{"compound": "Ni2 Rh1 Ti1", "space_group": "I4/mmm, tetragonal", "method": "r2SCAN+rVV10", "average DOS within approximately ±0.2 eV of the Fermi level [states/eV per atom]": 0.626, "average electron speed at the Fermi level [10⁵ m/s]": 2.691, "spin polarisation of the electronic states near the Fermi level [%]": -48.57, "maximum atom-resolved spin moment [μB]": 0.513}
{"compound": "Cu2 S4 V1", "space_group": "P-42m, tetragonal", "system": "under biaxial strain of +2.4% in the (001) plane", "method": "r2SCAN+D3(BJ)", "average DOS within approximately ±0.2 eV of the Fermi level [states/eV per atom]": 0.766, "E(ε) − E(0) [meV atom⁻¹]": 7.656, "⟨σ∥⟩ (tension positive) [GPa]": 2.369}